Computed values

* α-cristobalite SiO2: PBE (remark: doubtful: it includes the strain energy of another functional's geometry) formation energy -2.80 eV per atom [experimental value: formation enthalpy -904.55 kJ/mol (low cristobalite (α), 298 K)]
* VWS4 in Pmmn, atomically thin sheet, number of layers: 1: r²SCAN (remark: doubtful: it includes the strain energy of another functional's geometry) formation energy -0.95 eV per atom
* AlN: PBEsol (remark: doubtful: it includes the strain energy of another functional's geometry) formation energy -1.52 eV per atom [experimental value: formation enthalpy -76.5 kcal/mol (298 K)]
* Na3Ag2Cl5 in C2/m: SevenNet-l3i5+D3(BJ) (machine-learned potential) formation energy -1.37 eV per atom
* TiN in P63/mmc: PBE (remark: doubtful: it includes the strain energy of another functional's geometry) formation energy -1.63 eV per atom [experimental value: TiN (Fm-3m): formation enthalpy -334 kJ/mol]
* Cs5KZnSe4 in Cc: PET-OMat-S (machine-learned potential) formation energy -1.06 eV per atom
* SnHgNb6 in Pm-3: RPBE (remark: doubtful: it includes the strain energy of another functional's geometry) formation energy 0.05 eV per atom
* ordered In0.75Ga0.25Sb in P-43m: LDA formation energy -0.11 eV per atom
* ordered Al0.25In0.75 in Pm-3m: r²SCAN formation energy 0.14 eV per atom
* CsAlH4 in Pnma: r²SCAN (remark: doubtful: it includes the strain energy of another functional's geometry) formation energy -0.30 eV per atom [experimental value: CsAlH4 (phase not stated): formation enthalpy -164.8 kJ/mol (single crystal)]
* Ni3Al4 in C2/m: PBE formation energy -0.38 eV per atom
* ordered Hf0.5Zr0.5SiS in Imma: PET-MAD-S 1.6+D3(BJ) (machine-learned potential) formation energy -1.41 eV per atom